Calculated properties

With HSEsol, we obtain for MoN₈U₂W in I4/mmm (remark: doubtful: the cell and its end members may not have kept one structure) a ΔH_mix relative to UWN₄ (P4/mmm) and UMoN₄ (P4/mmm) of 0.387 meV/atom.